a-InGaZnO (In:Ga:Zn = 3:1:1), O atom (neighbours Ga at 1.88 Å (which has 5 O), Zn at 1.95 Å (4 O), In at 2.11 Å (6 O); 2.21 Å from the defect) at an O vacancy (charge +2; the missing O was bonded to 1 In and 2 Ga; nearest metals Ga at 2.1 Å, Ga at 2.2 Å, In at 2.8 Å, In at 3.4 Å and In at 3.5 Å) by r2SCAN meta-GGA (remark: not checked against measurements; a learned potential made the glass; without the cell's charged background, about 0.2 eV higher per unit of positive charge; with the core hole its sign may differ) -> initial-state O 1s core-level shift (CLS) from the mean O binding energy in the defect-free film -0.21 eV, initial-state contribution to the O 1s binding energy shift, referenced to the same atom with no defect present 0.77 eV
amorphous In-Ga-Zn oxide (In:Ga:Zn = 2:1:3), H atom (neighbours In at 1.79 Å (which has 4 O), Zn at 1.84 Å (3 O); nearest O at 2.52 and 2.52 Å) at an O vacancy holding one H (charge -1; as H on metal; the missing O was bonded to 2 In and 2 Zn; nearest metals Zn at 1.7 Å, In at 1.8 Å, Zn at 2.0 Å, In at 2.4 Å and In at 3.5 Å) by r2SCAN meta-GGA (remark: such values missed their lab check, which had only other elements; a learned potential made the glass; it may ionize in a larger cell; metals trap two of the electrons, and in HSE06 such forms are almost never as stable as charge +1) -> ²H C_Q 0.056 MHz, quadrupolar asymmetry parameter ηQ 0.45
a parallel bilayer of MoSi2N4 in AbBcBbA BcCaCcB stacking, under a vertical pressure of 8 GPa, sites lettered from the bottom, anions in capitals by rev-vdW-DF2 with spin-orbit coupling (remark: not checked against measurements) -> valence band maximum at the Γ point with respect to the top-surface vacuum level -5.012 eV, layer 1 contribution to the VBM (layers counted from the bottom) 96 %, layer 2 contribution to the VBM (layers counted from the bottom) 4 %, conduction band minimum at K relative to the top vacuum level -3.763 eV, layer-projected weight of the conduction band minimum (CBM) on layer 1 from the bottom 0.00 %, layer-projected weight of the conduction band minimum (CBM) on layer 2 from the bottom 100 %
the reactant complex of the gas-phase ligand exchange Si(CH3)2(OCH3)2 + Al(CH3)3 → Si(CH3)3(OCH3) + Al(CH3O)(CH3)2, singlet by ωB97X-D3(BJ) -> distance between the Si and O atoms whose bond is broken in the reaction 1.71 Å, Mayer bond order of the reaction's scissile Si–O bond 0.89, distance between the Al and C atoms whose bond is broken in the reaction 1.98 Å, Mayer bond order of the reaction's scissile Al–C bond 1.03, Si-C internuclear distance for the bond formed in going from reactants to products 3.65 Å, MBO of the Si–C bond that forms in the reaction 0.02
surface reaction CC(O)CC(O)O_ads → OC(O)CCO_ads + C_ads over Ir(100) by harmonic transition-state theory on rev-vdW-DF2 (remark: this method missed its lab check on barriers) -> log10 of the forward rate constant in s⁻¹ at 200 °C 3.3, log10 of the forward rate constant in s⁻¹ at 300 °C 5.1, log10 of the forward rate constant in s⁻¹ at 400 °C 6.4, log10(k_rev/s⁻¹) at 300 °C, per site at unit coverages 1.7
Si(100)-(2×1), with one H on each dimer atom, band of the bend of SiH bonded to three Si (6 modes per cell) at the reacting site after the step Si-H* + Hf(OMe)4 → Si-Hf(OMe)3* + MeOH, 1.2 nm² cell by r2SCAN+rVV10 (remark: the product may have lower forms) -> intensity-weighted mean harmonic frequency 623 cm^-1, harmonic wavenumber with deuterium substituted for hydrogen 461 cm^-1
C in Fd-3m, Fe on C's site, charge +1, 1 unpaired electron, no free-carrier scattering, 1e20 defects/cm³, 300 K, relaxation-time approximation by r2SCAN + T-matrix and Boltzmann transport (remark: this method missed its lab check on dopants that give free carriers; leaves out scattering by the defect's spin or reorientation) -> frequency below which phonons carry 50% of the heat 9.8 THz, phonon mean-free-path threshold below which 50% of heat conduction occurs 260 nm
HfO2 in Pca21, Si on Hf's site next to Zr on Hf's site, charge -1, spin 1/2, about C1 symmetry, nucleus: Hf with 7 O at 2.11 to 2.25 Å, 3.28 Å from the atom with the most spin by DD-PBE0 on HSE06 geometries (remark: the electron may be partly the host's own; the isotropic part lacks core polarization) -> isotropic hyperfine coupling constant of ¹⁷⁷Hf 11.0 MHz, ¹⁷⁷Hf dipolar HFC A_dip (A∥ = A_iso + 2A_dip) 0.81 MHz